the RPA on formation and cohesion (on PBEsol's orbitals) predicts that NiCuAl2 (space group Fm-3m) has a formation energy in the random phase approximation of -0.42 eV/atom.
the RPA on formation and cohesion (on PBEsol's orbitals) gives C15 LaPt2 a formation energy in the random phase approximation of -1.06 eV/atom.
the RPA on formation and cohesion (on PBEsol's orbitals) predicts that Ca2ZnGe (space group P21/m) has a formation energy in the random phase approximation of -0.49 eV/atom and a cohesive energy in the random-phase approximation of 2.44 eV/atom.
the RPA on formation and cohesion (on PBE's orbitals) gives CaZn2N2 (space group P-3m1) a formation energy in the random phase approximation of -0.49 eV/atom and a cohesive energy in the random-phase approximation of 3.15 eV/atom.